First-principles data

α-cristobalite SiO2(101) with 4.9 single silanols per nm², reaction O-W(NtBu)2(NMe2)* + NH2 → O-W(NtBu)2(NMeCH2)* + NH3 (hydrogen abstraction by a radical; following O-H* + W(NtBu)2(NMe2)2 → O-W(NtBu)2(NMe2)* + HNMe2; the grafted W is bonded to one O of the surface), 1.63 nm² cell by HSE06-D3(BJ)//r²SCAN+rVV10 (remark: not checked against measurements; depends by tenths of an eV on whether the radical is hydrogen-bonded; depends on whether the radical takes a hydrogen bond) => forward barrier from the adsorbed state 0.20 eV, transition-state energy relative to the separated reactants 0.03 eV, E(TS) − E(adsorbed products) 1.00 eV, overall barrier for reaction and desorption, taken as the largest uphill energy difference from any earlier to any later state 0.20 eV